Calculated properties

Task: estimate the HSE06 on r2SCAN geometries result for an In atom (neighbours O at 2.14, 2.15, 2.22 and 2.27 Å; H at 1.77 Å; nearest metal Ga at 2.98 Å; 1.77 Å from the defect) at an O vacancy holding one H (charge +1; as H on metal; the missing O was bonded to 2 In and 1 Zn; nearest metals In at 1.9 Å, Zn at 2.3 Å, In at 2.6 Å, Ga at 2.9 Å and Ga at 3.3 Å) in amorphous In-Ga-Zn oxide (In:Ga:Zn = 3:2:1) (remark: such values missed their lab check, which had only other elements; a learned potential made the glass; includes a lasting rearrangement of the glass).
Answer: quadrupole coupling constant C_Q of ¹¹⁵In -298 MHz and asymmetry η_Q of the quadrupole coupling tensor 0.26

Q: What does DFT-r2SCAN give for regular Zn-O bond near the a-HfO2/a-InGaZn4O7 interface (1.9 Å into the amorphous InGaZn4O7 from interface 2, total charge 0, reaction: Zn-O + H2 → Zn-H + H-O) (remark: one path at one site in one model; may include a change elsewhere in the stack; only H's modes are counted; not checked against measurements)?
A: The ZPE correction to the forward barrier (H) is -0.036 eV, the ΔE_ZPE‡ (forward, D) is -0.025 eV, the zero-point shift of the backward barrier, protium is -0.111 eV, the zero-point shift of the backward barrier, ²H is -0.079 eV, the ZPE(final state) − ZPE(initial state), H isotope is 0.076 eV and the ΔZPE of reaction for D is 0.053 eV.

Q: What does optB88-vdW//rev-vdW-DF2 give for the MoO2F2 + B → MoO2F + BF reaction with all species adsorbed on Mo(110) (remark: this method puts whole depositions too far uphill)?
A: The ΔE_r (each adsorbed species calculated separately) is -0.62 eV.

Task: estimate the B3LYP-D4/C-PCM with no outer waters result for [Cr(C2H7NO)(H2O)5]3+ in water (octahedral, quartet, ligand bound by 1 alcohol O, protonated at amine N; ligand, in any protonation state: ethanolamine).
Answer: length of the O–H bond to the most positive H atom 0.974 Å, zero-point vibrational energy (ZPVE) 600.9 kJ/mol and co-ordination number of the chromium centre 6

Task: estimate the ωB97M-V//ωB97X-D3(BJ) result for the ionizing electron–CF3SO3H collision in the gas phase that yields the SO2(OH) cation, a neutral CF3 fragment and 2 free electrons (parent molecule: trifluoromethanesulfonic acid) (remark: not checked against measurements).
Answer: thermochemical threshold at 0 K 12.47 eV

Q: What does transition-state theory on ωB97M-V//r2SCAN+rVV10 give for SnCl4 adsorbed on amorphous Si3N4 with 4.3 NH2 and 4.3 NH per 100 Å² of surface (surface cell area 1.16 nm², p = 10 Pa) (remark: not checked against measurements; one patch of a glass that a learned potential made; the slab has a lower form)?
A: The log10 θ_mol,eq (fractional, non-reactive) at 250 °C is -0.2.

Q: What does PBEsol on r2SCAN+rVV10 geometries give for perovskite-type SrTiO3 in which hafnium replaces 1 of the titanium atoms in 4 formula units (epitaxial (001) film, -2% in-plane biaxial strain, P4 symmetry, axes a_pc ≤ b_pc) (remark: this method missed its lab check; for one orientation of the dopants)?
A: The electronic contribution to the permittivity along a is 5.68, the ε^∞_bb is 5.68 and the electronic (ion-clamped) permittivity along c is 5.39.

Task: estimate the r2SCAN + T-matrix and Boltzmann transport result for the C_{O} defect in alpha-Al2O3 [R-3c] (charge state -1, 1 unpaired electron, free-carrier scattering neglected, defect concentration 1 × 10²⁰ cm⁻³) (remark: this method missed its lab check on dopants that give free carriers; the defect's scattering is probably a little low; leaves out scattering by the defect's spin or reorientation).
Answer: lattice thermal conductivity perpendicular to the c axis at 300 K 36.2 W/(m K) and κ_L ∥ c at 300 K 37.8 W/(m K)

Q: What does RPBE on rescaled PBEsol geometries give for the step along [3-31] on the (110) surface of MoSi2 (C11b structure, unreconstructed, one layer high, from the vicinal (5 4 -3) surface with terraces 10.2 Å wide) (remark: such dipoles came out smaller than the few measured ones)?
A: The step dipole moment per repeat unit (positive when it reduces the work function) is 0.037 D.

Q: What does DFT-PBEsol give for TiO2:Al (rutile, 2 Al_Ti + 1 V_O in 16 f.u.) (epitaxial (101) film at 50% of the coherent strain on MoO2, lowest in energy of the configurations tested, P1, referred to ideal rutile axes) (remark: not checked against measurements; the rutile cell can't hold a distortion that may lower it; for one orientation of the dopants)?
A: The lattice parameter along the a axis is 4.598 Å, the b-axis length is 4.713 Å, the cell length c is 2.918 Å, the volume per formula unit is 31.60 Å³ and the max. cell-angle deviation from 90° is 1.5 degrees.

Q: What does r2SCAN+rVV10//rev-vdW-DF2 give for ruthenium acetylacetonate Ru(acac)2 on ruthenium (0001) precovered with silicon at 15.7 atoms/nm² (1.59 nm² cell, acac: acetylacetonate) (remark: the same calculation in rev-vdW-DF2 missed its lab check on clean surfaces; the search may have missed a lower arrangement of the layer; it binds differently on the clean surface)?
A: The coverage-induced change in adsorption energy from the clean surface (positive if weaker) is -0.05 eV.

Task: estimate the r2SCAN+rVV10 result for the reaction Si-H* + SiH3(NiPr2) → Si-SiH3* + HNiPr2 (ligand exchange on a hydrogen-ended surface) on H-terminated Si(100)-(2×1) with one H per dimer atom (lateral cell area of 1.18 nm²) (remark: not checked against measurements).
Answer: transition-state energy relative to the adsorbed state 0.97 eV, transition-state energy relative to the separated reactants 0.54 eV, reverse barrier height with respect to the products in their adsorbed state 0.83 eV and E_a,overall incl. desorption (largest energy increase from any state to a later one) 0.97 eV

Q: What does r2SCAN with semicore states give for an O atom (bonded to 4 In at 2.07 to 2.27 Å) in a-InGaO (In:Ga = 2:1) (sample 1, generated by quenching, no defect introduced) (remark: such values missed their lab check; a learned potential made the glass)?
A: The C_Q(¹⁷O) is -1.29 MHz.

Q: What does HSE06 on r2SCAN geometries give for a Ga atom (bonded to 4 O; 2.83 Å from the defect) at an O vacancy (charge +2; the missing O was bonded to 1 In, 2 Ga and 1 Zn; nearest metals In at 2.2 Å, Zn at 2.4 Å, Ga at 2.5 Å, Ga at 2.8 Å and In at 3.1 Å) in melt-quenched amorphous InGaZnO4 (quench rate 3 K/ps) (remark: such values missed their lab check; a learned potential made the glass)?
A: The ⁷¹Ga quadrupole coupling C_Q (eQV_zz/h) is -13.9 MHz.

Q: What does ωB97M-V//ωB97X-D3(BJ) give for the gas-phase dissociation GeH3Ph⁺ → GeH2Ph + H⁺ (remark: not checked against measurements)?
A: The D(0 K) is 8.04 eV.

Q: What does DFT-HSE06 give for the Mo_{Si} defect in β-SiC (ground-state structure at each charge state q) (remark: not checked against measurements)?
A: The principal value of the isotropic elastic dipole tensor, P, for q = 0 (positive = expansive) is 10.8 eV.